Calculated properties

Compound, Symmetry, Case, Method, Result, lab value
NbW3Te4Se4, -, sheet, DFT-LDA, "near-Fermi-level density of states (DOS, window half-width ≈ 0.4 eV) 0.583 states/eV per atom", -
PtPdSi, I-4m2, -, vdW-DF-cx, "near-Fermi-level density of states (DOS, window half-width ≈ 0.4 eV) 0.397 states/eV per atom", -
bcc Fe, -, -, DFT-LDA, net magnetization 2.2 μB/atom, "saturation moment per atom 2.21 μB (total moment, spin plus orbital)"
ordered Hf0.5Ti0.5Cl4, P2, -, PBE+D3(BJ), cell length a 6.050 Å; lattice constant b 7.278 Å; unit cell dimension c 6.199 Å, -